Computed values

Compound; Symmetry; Functional; Result
C18H16IS8; #2; r2SCAN+rVV10; "2p-projected electron count per C site in the occupied bands 3.1; 1s-projected electron count per H site in the occupied bands 0.7; centroid of the occupied H 1s PDOS (EF = 0) -6.90 eV; 3p-projected electron count per S site in the occupied bands 3.9; 5p-projected electron count per I site in the occupied bands 5.7; centroid of the occupied I 5p PDOS (EF = 0) -1.58 eV"
Al2AuNi2; #127; r2SCAN meta-GGA; "mean atoms-in-molecules (AIM) charge on Ni -1.55 e; mean atoms-in-molecules (AIM) charge on Au -0.72 e; mean atoms-in-molecules (AIM) charge on Al 1.92 e"
Ir4SrY; #216; r2SCAN meta-GGA; E_f -0.59 eV/atom
AuSnTi2; #123; r2SCAN meta-GGA; "5p-projected electron count per Sn site in the occupied bands 3.2; centroid of the occupied Sn 5p PDOS (EF = 0) -3.74 eV"
Cu7Sn; #225; r2SCAN meta-GGA; "ħω_p 6.44 eV; square root of the mean-square Fermi velocity 9.01 ×10⁵ m/s; electrical resistivity times electron MFP 11.4 ×10⁻¹⁶ Ω m²"
FeTe2Ti6; #189; r2SCAN meta-GGA; ⟨μ_spin(Fe)⟩ within atomic spheres 1.63 μB
Ag2Mn3O14P4; #2; r2SCAN+U; "elastic stiffness C44 24.8 GPa; elastic stiffness C55 41.7 GPa; elastic stiffness C66 44.3 GPa; elastic stiffness C14 6.3 GPa; elastic stiffness C15 -10.9 GPa; elastic stiffness C16 4.3 GPa"
silver chloroplatinate; #148; r2SCAN+rVV10; "electron mass m* in the basal (ab) plane 2.6 m_e; electron m* (∥ c) 1.5 m_e"
BGa2La2Ru2; #12; r2SCAN meta-GGA; V/N 19.9 Å³ per atom
HgV4Te8; F-43m; r2SCAN+rVV10; density of electronic states at εF 0.30 per eV per atom
La3NpRb4Se8; #166; r2SCAN+rVV10; "onset of opposite-spin states below the top of the valence band 1.26 eV; opposite-spin conduction band edge above the CBM 0.14 eV"
Al2CuY; #166; r2SCAN meta-GGA; "abs. cross section per particle volume (small sphere in water, 400–700 nm) 14 μm²/μm³; abs. cross section per particle volume (small sphere in water, 700–1350 nm) 6.0 μm²/μm³"